Calculated properties

[r²SCAN+rVV10] Pt3Se4S2 [#146], neutral S vacancy (site 2 of 2), 36-atom cell, from the pure elements (remark: doubtful: it includes the strain energy of another functional's geometry): formation enthalpy = 1.8 eV
[r2SCAN meta-GGA] SiGe3O8 [#5], neutral O vacancy (site 4 of 4), 24-atom cell, from the pure elements: formation enthalpy = 4.2 eV
[DFT (PBE)] LaYNb2O8 [#5], neutral La-on-Nb antisite defect (site 2 of 2), 24-atom cell, from the pure elements (remark: doubtful): formation enthalpy = 3.9 eV
[MACE-MPA-0 (machine-learned potential)] MgZnO2 [#166], neutral Mg vacancy, 28-atom cell, from the pure elements: formation enthalpy = 6.0 eV
[DFT (PBE)] CaLaSn [#194], neutral Ca vacancy, 36-atom cell, from the pure elements: formation enthalpy = 0.8 eV
[RPBE+D3] Bi2Sb2Se3Te3 [#1], neutral Se vacancy (next to 2 Bi and 4 Sb), 30-atom cell, from the pure elements (remark: doubtful: it includes the strain energy of another functional's geometry): formation enthalpy = 1.7 eV
[PBE+D3(BJ)] TaMoS2Se2 [P-6m2], neutral Se vacancy, 24-atom cell, from the pure elements: formation enthalpy = 2.5 eV
[DFT (PBEsol)] CuPt-ordered GaAlAs2, neutral Ga vacancy, 28-atom cell, from the pure elements: formation enthalpy = 3.6 eV
[DFT (PBE)] InGaAl2O6 [#146], neutral In-on-Al antisite defect (site 1 of 2), 40-atom cell, from the pure elements (remark: doubtful): formation enthalpy = 4.3 eV
[GFN1-xTB (tight binding)] C [Fd-3m], neutral C vacancy, 54-atom cell, from the pure elements: formation enthalpy = 7.3 eV [expt.: C (graphite, P63/mmc): vacancy formation energy = 7 eV]
[r2SCAN meta-GGA] Cd5STe4 [Cm], neutral Cd vacancy (site 4 of 5), 30-atom cell, from the pure elements: formation enthalpy = 2.8 eV
[r²SCAN+D3(BJ)] Ge3Si3N8 [P-6], neutral Si-on-Ge antisite, 28-atom cell, from the pure elements (remark: doubtful: it includes the strain energy of another functional's geometry): formation enthalpy = -2.5 eV
[SCAN] MoRuP [#157], neutral interstitial H, 27-atom cell, from the pure elements (remark: doubtful: it includes the strain energy of another functional's geometry): formation enthalpy = 0.5 eV
[DFT (PBE)] FeCoNi [#156], neutral Ni-on-Fe antisite defect, 27-atom cell, from the pure elements: formation enthalpy = -0.3 eV
[BLYP] SnSi4Ge5 [#8], neutral Si-on-Ge antisite defect (site 3 of 5), 30-atom cell, from the pure elements (remark: doubtful: it includes the strain energy of another functional's geometry): formation enthalpy = -0.2 eV
[DFT (PBE)] KSn2AsBr2 [#187], neutral As-on-Br antisite defect, 24-atom cell, from the pure elements (remark: doubtful): formation enthalpy = 2.5 eV